First-principles data

FrK₅F₆ (C2/m, No. 12) was studied in r²SCAN, where its average volume of francium atoms by Bader partitioning equals 37.3 Å^3, its average volume of potassium atoms by Bader partitioning equals 19.9 Å^3 and its average volume of fluorine atoms by Bader partitioning equals 18.4 Å^3.
Within r2SCAN+U, AgNiInF₆ (P3̄1c, No. 163) is found to have an average volume of silver atoms by Bader partitioning of 20.4 Å^3, an average volume of nickel atoms by Bader partitioning of 8.9 Å^3, an average volume of indium atoms by Bader partitioning of 11.5 Å^3 and an average volume of fluorine atoms by Bader partitioning of 14.9 Å^3.
Within r2SCAN+rVV10, Sr2HgBiP (P21/m) is found to have an average volume of strontium atoms by Bader partitioning of 21.5 Å^3, an average volume of mercury atoms by Bader partitioning of 32.8 Å^3, an average volume of bismuth atoms by Bader partitioning of 50.1 Å^3 and an average volume of phosphorus atoms by Bader partitioning of 35.4 Å^3.
Cu3Au4Ga (Cmmm) was studied in r²SCAN, where its average volume of copper atoms by Bader partitioning equals 11.2 Å^3, its average volume of gold atoms by Bader partitioning equals 19.4 Å^3 and its average volume of gallium atoms by Bader partitioning equals 15.6 Å^3.
Ca₃Ag₄Sn₂ (C2/m, No. 12) was studied in r²SCAN, where its average volume of calcium atoms by Bader partitioning equals 14.8 Å^3, its average volume of silver atoms by Bader partitioning equals 27.7 Å^3 and its average volume of tin atoms by Bader partitioning equals 32.0 Å^3.
Within r2SCAN+rVV10, C₃H₄CdIN₃S (P2₁/c, No. 14) is found to have an average volume of cadmium atoms by Bader partitioning of 20.3 Å^3, an average volume of carbon atoms by Bader partitioning of 8.6 Å^3, an average volume of nitrogen atoms by Bader partitioning of 12.9 Å^3, an average volume of hydrogen atoms by Bader partitioning of 6.6 Å^3, an average volume of sulfur atoms by Bader partitioning of 31.1 Å^3 and an average volume of iodine atoms by Bader partitioning of 53.9 Å^3.
Li₃MnAl₂O₆ (P1̄, No. 2) was studied in r2SCAN+U, where its average volume of lithium atoms by Bader partitioning equals 2.9 Å^3, its average volume of manganese atoms by Bader partitioning equals 9.0 Å^3, its average volume of aluminum atoms by Bader partitioning equals 3.4 Å^3 and its average volume of oxygen atoms by Bader partitioning equals 15.2 Å^3.
Within r2SCAN+rVV10, KAgHgBr₅ (C2/c, No. 15) is found to have an average volume of potassium atoms by Bader partitioning of 22.6 Å^3, an average volume of silver atoms by Bader partitioning of 18.3 Å^3, an average volume of mercury atoms by Bader partitioning of 26.4 Å^3 and an average volume of bromine atoms by Bader partitioning of 37.4 Å^3.